Computed values

| crystal | symmetry | system | theory | remark | result |
|---|---|---|---|---|---|
| Ru | Fm-3m | under a constant hydrostatic pressure of 8 GPa | DFT-PBEsol | - | a 3.741 Å |
| 4H-SiC | P63mc | P on Si's site next to Ti on Si's site, in its lowest form at each charge | DD-r2SCAN | not checked against measurements | lowest principal value of the elastic dipole tensor for q = +1, E_F = E_VBM (positive = expansive) -3.0 eV; intermediate principal value of the force dipole tensor (elastic dipole, positive for dilation of the crystal) in the +1 charge state, E_F at the valence band top 5.5 eV; largest principal elastic dipole component, q = +1, Fermi level referenced to and set at the VBM (positive sign for lattice dilation) 8.8 eV |
| a-InGaZnO (In:Ga:Zn = 1:1:2) | - | Ga atom (neighbours O at 1.84, 1.84, 1.88 and 2.11 Å; H at 1.90 Å; nearest metal Zn at 2.94 Å; 1.9 Å from the defect) at an O vacancy holding one H (charge 0; as H on metal; the missing O was bonded to 1 In, 1 Ga and 2 Zn; nearest metals In at 1.6 Å, Zn at 2.3 Å, Zn at 2.4 Å, Ga at 2.4 Å and Ga at 3.5 Å) | DFT-r2SCAN | a learned potential made the glass; this form is never the stable one in HSE06 | site-projected s spin magnetisation (PAW sphere) 0.005 electrons; α minus β p-electron population in the atom's PAW sphere 0.014 electrons; d component of the site-projected spin magnetisation (PAW sphere) 0.009 electrons |
| gas-phase reaction AlMeCl2(OMe2) → AlMeCl2 + Me2O | - | - | a collision-limit estimate on ωB97M(2)//PBE0-D3(BJ) | not checked against measurements | log10 of an upper bound on the high-pressure rate constant in s⁻¹ at 200 °C 5.7; log10 of an upper bound on the high-pressure rate constant in s⁻¹ at 300 °C 7.9; log10 of an upper bound on the high-pressure rate constant in s⁻¹ at 400 °C 9.4 |
| elementary step SiH₃CH₃* → CH₃* + SiH₃* over the Si termination of TaSi₂(101̄2) in the presence of preadsorbed bromine (7.9 atoms/nm²) | - | cell cross-section 1.53 nm^2 | optB88-vdW//rev-vdW-DF2 | the same calculation in rev-vdW-DF2 missed its lab check on clean surfaces' barriers; the layer has a lower arrangement that the search missed; the surface itself rearranges; the layer rearranges into a higher form than its reference, and a lower one may exist; may include a further rebuilding of the surface; the clean surface's value is doubtful | coverage-induced shift of the transition-state energy from its clean-surface value, both relative to the gas phase 3.22 eV |
| the reaction Al(C2H5)3* → Al(C2H5)2* + C2H5* on Al/Sc-terminated Al3Sc(111) precovered with 6.9 Cl per nm² | - | 1.16 nm² cell | harmonic transition-state theory on r2SCAN+rVV10//rev-vdW-DF2 | the same calculation in rev-vdW-DF2 missed its lab check on clean surfaces' barriers; the layer rearranges into a higher form than its reference, and a lower one may exist; any barrier to entering the layer is left out; may be too fast, as any rise to the separated fragments isn't counted | log₁₀ of the reaction probability per gas-surface collision at 300 °C, without blocking by the layer -3.3 |
| solid In2(C5H10N)2(Me)4 (C5H10N has SMILES [NH-]C1CCCC1) | - | molecular crystal, space group P21, hypothetical packing copied from the Al analogue | rev-vdW-DF2 | this method missed its lab check on differences between like compounds; melting and decomposition are ignored; this method overstates metal-organics' vapor pressures, on average over tenfold; the real compound may be bridged, and far less volatile; this functional's sublimation energies depend on the pseudopotentials | log10 of the vapor pressure in Pa at 25 °C -2.3; log10 of the vapor pressure in Pa at 50 °C -0.6; log10 of the vapor pressure in Pa at 100 °C 2.0; log10 of the vapor pressure in Pa at 150 °C 4.0; sublimation temperature at 1 Torr vapor pressure 375 K |
| V2N | P-31m | Na migration by the interstitial mechanism | DFT-r2SCAN | - | Bader charge on Na in the most stable configuration 0.70 e; local magnetic moment on Na in the most stable configuration 0 μB; relaxation volume in the lowest-energy state 10.3 Å^3; d_min(Na-V) in the lowest-energy configuration 2.20 Å; d_min(Na-N) in the lowest-energy configuration 2.27 Å |
| cubic gallium phosphide | - | Ti substitutional on Ga (Ti_Ga), total magnetization (μB): 1 for q = 0, 2 for q = -1 | HISS | such barriers missed their lab check, and real ones can be far lower | classical thermal barrier for electron capture from the 1D configuration-coordinate model, starting charge state 0 1.40 eV; Marcus electron-capture barrier, q = 0 1.23 eV |
| In-Zn-O in the amorphous phase (In:Zn at. ratio 1:2) | - | Zn atom (bonded to 3 O and 1 H; to 5 O without the defect; 1.71 Å from the defect) at an O vacancy holding one H (charge -1; as H on metal; the missing O was bonded to 1 In and 3 Zn; nearest metals Zn at 1.9 Å, Zn at 2.1 Å, In at 2.3 Å, Zn at 2.4 Å and Zn at 2.8 Å) | DFT-r2SCAN | not checked against measurements; a learned potential made the glass; it may ionize in a larger cell; metals trap two of the electrons, and in HSE06 such forms are almost never as stable as charge +1; without the cell's charged background, about 0.2 eV higher per unit of positive charge; with the core hole its sign may differ | initial-state zinc 1s core-electron binding energy minus its mean value in the film without defects 0.71 eV; initial-state Zn 1s core-level binding energy shift relative to the same atom in the defect-free structure 0.17 eV |
| β-silicon nitride | - | Ge–P complex (Ge_Si–P_Si), charge 0, spin 1/2, about C1 symmetry, nucleus: Ge with 4 N at 1.86 to 2.02 Å, part of the defect and with the most spin | PBEsol on HSE06 geometries | this charge is never the stable one | germanium-73 quadrupole coupling constant (QCC) 22.8 MHz; Voronoi atomic spin population ρ 0.334 electrons |
| amorphous In-Zn oxide (In:Zn = 2:1) | - | O atom (bonded to 3 In and 1 Zn; 3.50 Å from the defect) at an O vacancy holding two H (charge +2; as one H on metal and a hydroxyl; the missing O was bonded to 1 In and 2 Zn; nearest metals Zn at 1.7 Å, In at 2.1 Å, Zn at 2.5 Å, In at 3.4 Å and In at 3.5 Å) | LAK on r2SCAN geometries | such values missed their lab check; a learned potential made the glass | C_Q (e²qQ/h) of ¹⁷O 1.06 MHz |
| hydroxylated m-HfO₂(1̄11) with 2.3 terminal OH, 2.3 bridging OH and 2.3 H₂O per nm² | - | Xe atom (no bond to the surface) of reacted XeF2 (split into Xe (with no bond to the surface) and 2 × F (on Hf)), surface coverage 0.76 nm⁻² | PBEsol ΔSCF on r2SCAN+rVV10 geometries | not checked against measurements; other products may be lower | XPS chemical shift of Xe 3d5/2 vs. Xe bonded to 2 F in XeF₂(g) -3.96 eV |
| wurtzite-type GaN with beryllium substituted on 25% and germanium on 25% of the cation sites | - | stress-free, Ga₂₄Be₁₂Ge₁₂N₄₈ SQS supercell, one configuration | DFT-HSE06 | not checked against measurements | static dielectric tensor component ε_11 = ε_22 at constant strain (3 ∥ c) 9.85; static k value along c at fixed strain 10.76 |
| dissociation of adsorbed MoO₂F₂ into adsorbed MoOF₂ and O on O-precovered Mo(110) (10.7 O atoms per nm²) | - | cell cross-section 1.12 nm^2 | harmonic transition-state theory on optB88-vdW//rev-vdW-DF2 | the same calculation in rev-vdW-DF2 missed its lab check on clean surfaces' barriers; the layer rearranges into a higher form than its reference, and a lower one may exist; the layer has a lower arrangement that the search missed; the barrier may be far too high, as the path may not begin at the reactant's lowest pose | log10(k_f/s⁻¹) at 200 °C 3.2; log10(k_f/s⁻¹) at 300 °C 4.9; log10(k_f/s⁻¹) at 400 °C 6.0 |
| polar o-Hf₀.₅Zr₀.₅O₂ co-doped on the cation sublattice with Y (3.12%) and P (3.12%) | - | zero external stress, one Hf₁₅Zr₁₅YPO₆₄ SQS supercell, one domain, index 1 for the long axis and 3 for the polar axis, pointing along P relative to fluorite | DFT-r2SCAN | not checked against measurements | stiffness tensor element c11 325 GPa; stiffness tensor element c22 366 GPa; stiffness tensor element c33 363 GPa; stiffness tensor element c23 131 GPa; stiffness tensor element c13 105 GPa; stiffness tensor element c12 127 GPa |
| NbC | Fm-3m | Na migration by the interstitial mechanism | PBEsol on r2SCAN geometries | not checked against measurements; the ideal crystal is unstable in this method | true interstitial energy above the ground-state configuration on a host lattice site 1.08 eV |
| a-InGaZnO (In:Ga:Zn = 10:1:1) | - | O atom (bonded to 3 In at 2.02 to 2.12 Å), defect-free, melt-quenched sample 7 | HSE06 on r2SCAN geometries | such values missed their lab check; a learned potential made the glass | C_Q (e²qQ/h) of ¹⁷O 5.51 MHz |
| a-InGaZnO (In:Ga:Zn = 3:1:2) | - | Ga atom (bonded to 4 O; 3.66 Å from the defect) at an O vacancy holding two H (charge +2; as one H on metal and a hydroxyl; the missing O was bonded to 1 In and 2 Zn; nearest metals Zn at 1.9 Å, Zn at 2.0 Å, In at 2.1 Å, In at 3.3 Å and Ga at 3.4 Å) | LAK on r2SCAN geometries | such values missed their lab check; a learned potential made the glass | ⁷¹Ga quadrupolar coupling constant C_Q -9.8 MHz |
| bare anatase TiO2(101) | - | ordered monolayer of the phosphonic acid C6H6F9O3P (R-PO(OH)2 → RPO3H* + H*, R = 1H,1H,2H,2H-perfluorohexyl, H* on a surface anion) | rev-vdW-DF2 | not checked against measurements; a small difference, which magnifies errors | reaction energy per additional molecule as coverage goes from 2.07 to 2.58 nm⁻² (negative if favourable) -3.0 eV; reaction energy per additional molecule as coverage goes from 2.58 to 3.45 nm⁻² (negative if favourable) -2.4 eV |
| substitutional Zr on the Al site at the Σ3 (111)[11̄0] symmetric tilt grain boundary of CsCl-type RhAl | - | 1 solute atom per 0.61 nm² | DFT-r2SCAN | not checked against measurements; the fracture surfaces are metastable | effect of solute on work of separation, per solute atom, Rice-Wang (positive = cohesion-enhancing, negative = embrittling), ground-state solute site on either fracture surface -0.87 eV; change in work of separation per unit area (solute at its most stable site on either fracture surface) -0.23 J/m^2; ΔE_seg,surf vs substitutional site in bulk RhAl, most stable site on either fracture surface, negative if bound -1.17 eV |
| hydroxylated wurtzite ZnO(101̄0) (OH_t 3.0 nm⁻², OH_br 3.0 nm⁻², H₂O 3.0 nm⁻²) | - | surface O atom (bonded to H and Zn, and to Hf of the adsorbate; donating an H bond to O; 0.1 Å below the adsorbate-free surface's top heavy atom) beside the adsorbed product of the step O-H* + Hf(NMe2)4 → O-Hf(NMe2)3* + HNMe2, surface coverage 0.75 nm⁻² | r2SCAN on r2SCAN+rVV10 geometries | the product may have lower forms | ground-state Bader charge of O -1.34 e; Bader charge of O with the core hole (hole charge included) -0.83 e |
| diffusion of the O self-interstitial along the (01-12) twin boundary in corundum Al2O3 | - | charge state q = -2 | DFT-PBEsol | the same calculation in r2SCAN missed its lab check; no finite-size charge correction | barrier height for diffusive migration along [21̄1̄0] 0.97 eV; barrier height for diffusive migration along [011̄1̄] 0.44 eV; minimum migration barrier over directions, relative to the bulk value -0.07 eV |
| gaseous benzene (C6H6) | - | C atom (bonded to H and 2 C; one of 6 alike), in the isolated-molecule limit | all-electron r2SCAN ΔSCF on r2SCAN+rVV10 geometries | - | XPS chemical shift of C 1s vs. C bonded to 4 H in CH₄(g) -0.54 eV |